Calculated properties

HSE06 ΔSCF run on orthorhombic Hf0.5Zr0.5O2(100) on amorphous SiO2, Si atom (bonded to 4 O at 1.60 to 1.65 Å; 3.0 Å from the defect's centre; 1.0 Å into the amorphous SiO2 from the interface) at an O vacancy with 2 La in place of Hf and Zr beside it (charge 0; 0.8 Å into the orthorhombic Hf0.5Zr0.5O2 from the interface) in a stack (remark: atoms' shifts narrowly missed their lab check; one small model of the interface; the alloy is an ordered stand-in; includes a wider rearrangement of the stack; atoms move off their sites; the frozen core made Si's shifts 12% too large in test molecules) finished: Si 2p chemical shift from the average binding energy in the bulk-like region of the amorphous SiO2 in the absence of the defect = 0.51 eV
r2SCAN+rVV10 run on α-cristobalite SiO2(101) surface with OSiMe3 and OH densities of 2.4 and 2.4 nm⁻², reaction O-H* + AlMe3 → O-AlMe2* + CH4 (first ligand exchange), 1.63 nm² supercell finished: change in zero-point energy from the adsorbed initial state to the transition state = -0.08 eV, ZPE correction to the TS energy (relative to separated reactants) = 0.01 eV, ΔZPE_ads (pre-reaction state) = 0.09 eV, vibrational zero-point energy of the separated products relative to the separated reactants = 0.06 eV
optB88-vdW//rev-vdW-DF2 run on surface step Zr(CH3)F3* → ZrF3* + CH3* on Al-terminated ZrAl3(110) with the D0₂₃ structure (remark: this method puts whole depositions too far uphill) finished: ΔE of reaction with adsorbates at infinite separation = 0.57 eV
DD-PBE0 on HSE06 geometries run on hexagonal GaN, Fe_{Ga}-Zn_{Ga} complex, charge 0, spin 2, about C1 symmetry, nucleus: Ga with 4 N at 1.94 to 1.98 Å, 3.2 Å from the atom with the most spin finished: C_Q(⁶⁹Ga) = 12.0 MHz, atomic spin population (Voronoi partitioning) = 0.011 electrons